Computed values

With r2SCAN+rVV10, we obtain for scandium(III) selenite (R3m) a K0 of 45 GPa. With r²SCAN, we obtain for VCrKOS2 (Imma) a K0 of 60 GPa. With r²SCAN, we obtain for Al4Si4C7 (R-3m) a K0 of 196 GPa. Calculations on V11MnN6 (Cm) with r²SCAN yield a K0 of 259 GPa. With r2SCAN+U, we obtain for CuLuO3 (Pnma) a K0 of 152 GPa. Calculations on dimolybdenum pentoxide (Pmmn) with r2SCAN+U yield a K0 of 111 GPa. Measurements on CrCaO3 (Pnma) find a bulk modulus of 189 GPa (perovskite, 298 K, high-pressure x-ray diffraction). Calculations on perovskite CrCaO3 with r2SCAN+U yield a K0 of 195 GPa. Calculations on HfMgSe3 (R-3) with r2SCAN+rVV10 yield a K0 of 68 GPa.